DFT results

With MVS, we obtain for Cu₃SbS₄ [No. 215] a calculated bandgap energy of 0.0 eV. In experiments on Cu3SbS4 (famatinite, I-42m), the band gap is 0.74 eV (298 K).

Calculations on Ta₂HfSiC₄ [No. 156] with TM yield an average volume per atom of 13 A^3/atom.

Calculations on Y2Hf2Co3 [R-3m] with SevenNet-0 (machine-learned potential) (remark: doubtful: it relaxed to a cell whose proportions differ from the given one's by over 8%) yield an average volume per atom of 20 A^3/atom.

With DD-r²SCANH, we obtain for CdSiBr₆ [No. 148] a calculated minimum vertical band gap of 2.711 eV.

Calculations on Pd₃Si₄ [No. 12] (+3% biaxial strain parallel to (100)) with SOGGA11 (remark: doubtful: the average over energy may be far from the value at the Fermi level itself, and can even change the other way) yield a DOS within ~0.2 eV of EF of 0.375 states/eV per atom.

With PET-MAD-S 1.6 (machine-learned potential), we obtain for elpasolite Cs₂NaScCl₆ an average volume per atom of 29 A^3/atom.

With r²SCAN+rVV10, we obtain for Ti₃S₄Te₂ [No. 164] a formation energy per atom of -1.3 eV atom⁻¹.

Calculations on RbCrTeO₆ [No. 149] (at 15 GPa) with DFT (PBEsol) yield a volume change of -21.38 %.

Calculations on PbZn₄Se₅ [No. 139] with SCAN yield a DOS within ~0.2 eV of EF of 0.142 states/eV per atom.

With GAM, we obtain for Mo3S4 [R-3] (+3% shear strain between [11-20] and [0001]) an energy relative to the unstrained structure of 1.420 meV atom⁻¹ and a τ_shear of 0.872 GPa.

Calculations on HfSnPtTe₆ [No. 156] (at 3 GPa) with r²SCAN+D3(BJ) yield a lattice parameter a of 3.999 angstrom, a c of 17.76 angstrom, a density of 8.490 g cm⁻³, an average nearest-neighbor distance of 2.815 angstrom, a minimum distance from Pt to its nearest neighbors of 2.670 angstrom and a longest Pt–neighbour distance in the first coordination sphere of 2.677 angstrom.

Calculations on Pb4PtS2Se3 [R3m] with PET-OMat-S (machine-learned potential) yield a lowest Γ-point phonon frequency excluding acoustic modes (imaginary reported as negative) of 19.23 cm⁻¹.

With BLYP, we obtain for ordered FeIn₀.₂Al₀.₈ [No. 123] (remark: doubtful: it includes the strain energy of another functional's geometry) a formation energy per atom of -0.1 eV atom⁻¹.

Calculations on FePdNi₆ [No. 123] with HSE06 hybrid DFT yield a total magnetic moment per atom of 1.1 Bohr magnetons per atom.

Calculations on GeSi₈C [No. 8] with GAM (remark: doubtful: the gap is so narrow that the bands may be crossed or inverted) yield a calculated bandgap energy of 0.1 eV.

With DFT (PBEsol), we obtain for MgMnCoPt [No. 111] (+2% biaxial strain parallel to (100)) a DOS within ~0.4 eV of EF of 0.843 states/eV per atom, a DOS spin polarization near EF of 12.83 %, a largest on-site spin moment of 3.155 μB, an energy relative to the unstrained structure of 5.349 meV atom⁻¹ and a half-trace of the in-plane stress tensor (compression negative) of 3.128 GPa.

With DFT-LDA, we obtain for hcp Cu [No. 194] a Debye temperature from elastic constants of 401.3 K. As measured, Cu (Fm-3m) has a Debye temperature of 340 K (approximate).

Calculations on SnSiGeO₆ [No. 1] with WC (remark: doubtful) yield a hole eff. mass (directional harmonic avg.) of 3.735 m₀.

Calculations on C₄H₂N₂O₄ [No. 14] (at 4.5 GPa) with HSE06+D3(BJ) yield a calculated bandgap energy of 3.6 eV.

With DFT (PBEsol), we obtain for Pd₃Ga [No. 194] an average volume per atom of 14 A^3/atom.

Calculations on Y₂Mn₂Ga₂Ge [No. 12] with HSE06 hybrid DFT yield a DOS within ~0.2 eV of EF of 0.419 states/eV per atom.

With MACE-MPA-0 (machine-learned potential), we obtain for Ti₄NbN₄ [No. 87] an average volume per atom of 11 A^3/atom.

With r2SCAN meta-GGA, we obtain for TaCu [No. 166] a DOS within ~0.2 eV of EF of 0.715 states/eV per atom, an average electron speed at the Fermi level of 5.700 10⁵ m/s and an energy relative to the CsCl-type phase of 111.6 meV atom⁻¹.

With DFT-LDA, we obtain for WMn₂Al [No. 123] a DOS within ~0.2 eV of EF of 1.017 states/eV per atom, an average electron speed at the Fermi level of 2.240 10⁵ m/s and a largest on-site spin moment of 0.000 μB.